[r²SCAN] tetragonal Ti2Co3Al (space group P4/mmm): magnetic moment = 0.35 μB/atom
[r2SCAN+D3(BJ)] TiNb3S4Se4 (space group P3m1), at 4.5 GPa (remark: doubtful): magnetic moment = 0.20 μB/atom
[HISS] cubic NbMnFeGa (space group P-43m), using the VMnFeGa cell parameters (remark: doubtful: the cells may be in different spin or electronic states, so their differences needn't come from the stated change): magnetic moment = 0.49 μB/atom
[PBEsol] SrCu2BiF8 (space group P-1), on the lattice of SrAg2BiF8: magnetic moment = 0.08 μB/atom